DFT results

Q: What does PBEsol Born-Oppenheimer dynamics with relativistic knock-on kinematics give for the Tl recoil in InP under −0.2% strain?
A: The threshold electron beam energy for displacement damage is 498 keV.

Task: estimate the RPBE result for a (001) slab of Pt₂AuBi₆ (No. 8).
Answer: RPBE ΔE_ads(*O) 1.26 eV, OH adsorption energy using the revised PBE functional of Hammer, Hansen and Nørskov 0.47 eV and RPBE adsorption energy difference ΔE_O − ΔE_OH 0.79 eV